DFT results

r²SCAN+rVV10//rev-vdW-DF2 run on Ir(cod)Cp adsorbed on Ir(111) precovered with 1.2 (Cp) per nm², 1.61 nm² cell, cod: 1,5-cyclooctadiene (remark: the same calculation in rev-vdW-DF2 missed its lab check on clean surfaces) finished: formation energy (against Ir(cod)Cp(g)) = -1.33 eV
DFT (r2SCAN) run on an O vacancy with added 2 H near the interface of GeO2 on Ge(001), 0.4 Å into the amorphous GeO2 from interface 1 (remark: one site in one model; one charge is only metastable; the same calculation in HSE06 missed its lab check) finished: transition level above valence band of Ge (+2/0) = -0.29 eV, transition level above valence band of Ge (+1/0) = -0.74 eV